Calculated properties

Crystal; Symmetry; Method; Result
C12H14N4S2; P-1; r²SCAN+rVV10; "single-crystal elastic constant C44 8.1 GPa; single-crystal elastic constant C55 5.8 GPa; single-crystal elastic constant C66 10.3 GPa; single-crystal elastic constant C14 -2.9 GPa; single-crystal elastic constant C15 2.0 GPa; single-crystal elastic constant C16 -6.4 GPa"
YFeSi2; P21/m; DFT (r2SCAN); "⟨q_Bader⟩(Y) 1.66 e; ⟨q_Bader⟩(Fe) -0.67 e; ⟨q_Bader⟩(Si) -0.49 e"
FePd2Pt5; I4/mmm; DFT (r2SCAN); "interband part of Im ε(ω) at a photon energy of 3 eV 12; interband part of Im ε(ω) at a photon energy of 5 eV 4.7"
Ba3Rh2Hg2; C2/m; DFT (r2SCAN); density of states at the Fermi energy including spin-orbit interaction 0.74 per eV per atom
Sc4CoGa12; Im-3m; DFT (r2SCAN); DOS at the Fermi level 0.25 per eV per atom
CaCu3Al2; Cmmm; DFT (r2SCAN); "Fermi-level DOS projected onto Ca 3d orbitals (per eV per Ca atom) 0.46; Fermi-level DOS projected onto Cu 3d orbitals (per eV per Cu atom) 0.10; Fermi-level DOS projected onto Al 3p orbitals (per eV per Al atom) 0.46"
CdMn2(P2O7)2; P-1; r²SCAN+U shifted to the HSE06 gap; "energy at which direct absorption first reaches 1 per micrometre 3.40 eV; calculated E_onset − Eg 0.13 eV; energy at which direct absorption first reaches 10 per micrometre 4.30 eV; optical absorption coefficient for vertical transitions at a wavelength of 589 nm 0.00 per μm; maximum theoretical PV efficiency for a 0.5-micrometer-thick absorber (direct absorption only) 1.4 %"
NbH10C4OS2Cl3; P1; r²SCAN+rVV10; B0 12 GPa
Ag6GeF12; R-3; DFT (r2SCAN); "mean Ag Bader volume 18.4 Å³; mean Ge Bader volume 5.5 Å³; mean F Bader volume 13.5 Å³"
LiCaBiF6; P-31c; r²SCAN shifted to the HSE06 gap + spin-orbit coupling; "energy at which direct absorption first reaches 1 per micrometre 5.62 eV; calculated E_onset − Eg 0.01 eV; energy at which direct absorption first reaches 10 per micrometre 5.67 eV; optical absorption coefficient for vertical transitions at a wavelength of 589 nm 0.00 per μm; maximum theoretical PV efficiency for a 0.5-micrometer-thick absorber (direct absorption only) 0.0 %"
Cs3CuCl4; Pmn21; r²SCAN+rVV10; "minimum Cu–Cl interatomic distance 2.23 Å; minimum Cs–Cl interatomic distance 3.30 Å"
K2MgCoF6; P4/mmm; r²SCAN+U; energy separation to the next valence band of the same spin 0.00 eV
NaLiHgSe2; C2/m; r²SCAN + spin-orbit coupling; "spin splitting of the valence band 0.00 meV; coefficient α of the SOC-induced valence-band spin splitting 0.00 eV Å; spin-splitting energy ΔE (CB) 0.00 meV; spin-splitting coefficient α for conduction electrons 0.00 eV Å"
Sr2La6Cu3IrO16; C2/m; DFT (r2SCAN); total magnetic moment per atom 0.07 μB per atom
BaGdO3; R-3c; DFT (r2SCAN); "5p orbital population per Ba atom (occupied states) 5.9; centroid of the occupied Ba 5p PDOS (EF = 0) -10.74 eV; 5d orbital population per Gd atom (occupied states) 1.4; centroid of the occupied Gd 5d PDOS (EF = 0) -2.25 eV; 4f orbital population per Gd atom (occupied states) 7.0; centroid of the occupied Gd 4f PDOS (EF = 0) -2.46 eV"
Hf4GeSi; I422; DFT (r2SCAN); "⟨q_Bader⟩(Hf) 0.82 e; ⟨q_Bader⟩(Ge) -1.64 e; ⟨q_Bader⟩(Si) -1.63 e"